Simulation summary

Compound & Space group & Method & C11 [GPa] & C12 [GPa] & C13 [GPa] & C22 [GPa] & C23 [GPa] & C33 [GPa] \\
\hline
Ca2Sn2Bi3 & C2/m & r2SCAN+rVV10 & 53.5 & 34.8 & 27.4 & 63.4 & 25.4 & 57.5 \\
AgSeF5 & Cc & r2SCAN & 28.8 & 9.4 & 19.0 & 19.6 & 10.4 & 45.8 \\